(110) fluorite-type PtGa2 surface (Fm-3m), 8.4 Å thick layer; PBE; E_vac − EF 4.44 eV
(11-20) NiAs-type CrTe surface, 8.2 Å thick layer; RPBE; E_vac − EF 4.20 eV
(001) C49 TiSi2 surface, 5.3 Å thick layer; LDA; E_vac − EF 4.69 eV; vs observed: TiSi2 (Fddd): work function = 3.95 eV
(001) TiGeSi surface (P2/c), 9.1 Å thick layer; PBE; E_vac − EF 4.65 eV